the gas-phase dissociative electron attachment e⁻ + As(SiH3) → As + SiH3⁻
functional: B2GP-PLYP-D3(BJ)//ωB97X-D3(BJ)
remark: not checked against measurements
thermochemical threshold energy at 0 K: 1.16 eV

Ge monolayer on Si(001)-(2×1), bare except at the reaction site, reaction Cl* + H* → HCl(g) (recombinative desorption) at the two atoms of one dimer (Ge-Cl and Ge-H), 2.36 nm² supercell
functional: HSE06-D3(BJ)//r²SCAN+rVV10
remark: not checked against measurements
reaction energy (to the separated products): 1.93 eV
reaction energy (to the adsorbed products, before desorption): 1.58 eV
desorption energy of the gaseous product: 0.35 eV